Calculated properties

AlInS₃, substitutional P impurity at the S site (site 1 of 3) in a sheet, on 1 of 24 sublattice sites
functional: GGA-PBEsol
net μ_spin per cell: 1 μ_B
largest atomic spin magnetic moment: 0.449 μ_B

ScIn2Al3N6 (Cm), neutral Al-on-In antisite (site 1 of 2), 36-atom cell
functional: RS-DDH
calculated largest energy gap near the Fermi level: 3.185 eV
calculated energy separation between the highest filled and lowest empty states: 3.185 eV

Y2Ni2Sn (P4/mbm)
functional: WC
electronic density of states near the Fermi level (within about 0.2 eV): 0.647 states/eV per atom

LaYMg6 (P4/mmm)
functional: HSE
incompressibility: 40 GPa

GaZn₄Ca₅(1 1 0) surface (#123), thickness t = 10.2 Å
functional: HSE
workfunction: 3.1 eV

Pd6Ga8Al (R-3), (10-11) surface, 11.7 Å film
functional: HSE
electronic density of states near the Fermi level (within about 0.2 eV): 0.267 states/eV per atom

LuCsTe₂(11-20) surface (#166), thickness t = 8.8 Å
functional: GGA-PBEsol
surface energy σ: 0.4 J m⁻²

NiPt₂Fe (#123), substitutional Co impurity at the Fe site, on 1 of 8 sublattice sites
functional: GGA-PBEsol
electronic density of states near the Fermi level (within about 0.4 eV): 0.990 states/eV per atom
spin polarization ratio near the Fermi energy: -49.56 %
net μ_spin per cell: 36.2 μ_B
largest atomic spin magnetic moment: 3.166 μ_B

CsBiSTe (R3m)
functional: PET-OMat-S (machine-learned potential)
incompressibility: 28 GPa

Cu₃Pt₂ (#6)
functional: vdW-DF-cx
electronic density of states near the Fermi level (within about 0.4 eV): 0.559 states/eV per atom

In₂RbCsO₂(0 1 0) surface (#8), thickness t = 7.1 Å
functional: HSE03+SOC
remark: doubtful: the cells may differ in a second way, such as a distortion that only some of them made, so their differences needn't come from the stated change
EA: 2.1 eV

Sn (#96)
functional: GGA-PBEsol
reflectivity at 589 nm: 68.13 %
refractive index at 589 nm: 4.007
extinction coefficient at 589 nm: 5.022
refractive index at 193 nm: 0.439
extinction coefficient at 193 nm: 2.078
measured: Sn (I41/amd): refractive index 1.48 (at 589 nm, reflected light polarization)

Al₂Co₃Ir₂Ti (#115), neutral Co vacancy (8-fold site), supercell size: 32 atoms
functional: r²SCAN
electronic density of states near the Fermi level (within about 0.4 eV): 0.422 states/eV per atom
spin polarization ratio near the Fermi energy: -16.02 %
net μ_spin per cell: 15.09 μ_B
largest atomic spin magnetic moment: 2.291 μ_B

Ti₆CBi₂(1 0 1) surface (#139), thickness t = 9.7 Å
functional: HSE
remark: doubtful: it includes the strain energy of another functional's geometry
surface energy σ: 1.2 J m⁻²

InSc₅YN₇ (#8), neutral Li in an interstitial position, supercell size: 28 atoms
functional: rMS-RPBEl
calculated largest energy gap near the Fermi level: 0.912 eV
calculated energy separation between the highest filled and lowest empty states: 0.000 eV

Ba2YNbO6 (Fm-3m), (110) surface, 8.9 Å film
functional: r²SCAN
EA: 2.8 eV